## B1 LiF, biaxially strained by +0.5% in the (111) plane
PET-OMat-S (machine-learned potential) results
strain energy: 0.180 meV/atom
average in-plane stress (tensile positive): 0.696 GPa

## fluorite-type SrCl2
PBEsol results
unit cell dimension a: 6.916 angstrom
density: 3.182 g cm⁻³
mean nearest-neighbour distance: 2.995 angstrom
average distance between Cl and its 4 nearest neighbours: 2.995 angstrom
measured: a = 7 Å (cubic), density = 3.052 g/cm³ (fluorite, 300 K, X-ray)

## LiBC (#194), +1% [1-100] uniaxial strain, lateral dimensions fixed
HSE06@PBE results
calculated energy band gap: 1.60 eV

## RhPt (#123)
PET-OMAD-S (machine-learned potential) results
G_Hill: 127.1 GPa
Young's modulus E in the Hill approximation: 331.2 GPa
highest zone-center phonon frequency of the computed cell: 223.4 1/cm
mixing enthalpy (reference states: Pt and Rh, both in space group Fm-3m): -29.89 meV/atom
Voigt-Reuss-Hill Poisson ratio ν_VRH: 0.303
polycrystalline longitudinal sound velocity: 5.079 km s⁻¹